RuCu<sub>2</sub>Al<sub>3</sub> in Pmma, orthorhombic, lead dopant on an aluminum site (next to 6 Al, 4 Cu and 4 Ru), 1 of 12 replaced; WC; density of states within about 0.4 eV of the Fermi level: 0.345 states/eV per atom
ordered Hf<sub>0.5</sub>Zr<sub>0.5</sub>N in P4/mmm, tetragonal; DFT (LDA); density of states within about 0.4 eV of the Fermi level: 0.317 states/eV per atom; shear modulus (Hill average): 174.0 GPa; Young's modulus (Hill average): 435.6 GPa; Poisson's ratio (Hill average): 0.252; longitudinal speed of sound in a polycrystal: 6.955 km/s; transverse speed of sound in a polycrystal: 4.005 km/s
TaC in Amm2; DFT-PBE; density of states within about 0.4 eV of the Fermi level: 0.737 states/eV per atom
CaMg<sub>4</sub>Y in P-6m2, hexagonal; DFT-PBEsol; density of states within about 0.4 eV of the Fermi level: 0.838 states/eV per atom